With linear response in PBEsol, with spin-orbit coupling, we obtain for BaPtSb (P-6m2) a λ with SOC of 0.87.
With linear response in PBEsol, with spin-orbit coupling, we obtain for BaPb (Cmcm) a λ with SOC of 0.23.